Crystal, Symmetry, Method, G_VRH [GPa], Young's modulus E in the Hill approximation [GPa], C11 [GPa], C12 [GPa], C13 [GPa], C33 [GPa]
HfP2Zr3, "I4mm, #107", MACE-MPA-0 (machine-learned potential), 75.75, 198.8, 227.6, 155.3, 124.4, 338.4